When a surface Ti atom (bonded to 5 O, and to N of the adsorbate; 0.8 Å below the adsorbate-free surface's top heavy atom) beside intact adsorbed NF3 on clean (101)-oriented anatase-type TiO2 surface (at a coverage of 0.86/nm²) is calculated with r²SCAN+rVV10 (remark: at best metastable, as a reacted form is lower), the minimum bond distance r_min(Ti–O) is 1.79 Å, the largest bond length d(Ti–O) is 2.03 Å and the substrate–adsorbate bond distance d(Ti–N) is 2.52 Å.